Within DFT-HSE06, BeSiN₂ (Pna2₁, No. 33) is found to have a static permittivity of 8.

SrAcAlTiO₆ (F4̄3m, No. 216) was studied in DFT-HSE06, where its static permittivity equals 33.

Within DFT-r2SCAN, La2O2Te (I4/mmm) is found to have a static permittivity of 22.

Within r²SCAN+U, with HSE06's ε∞, MgNiScTaO6 (R3) is found to have a static permittivity of 17.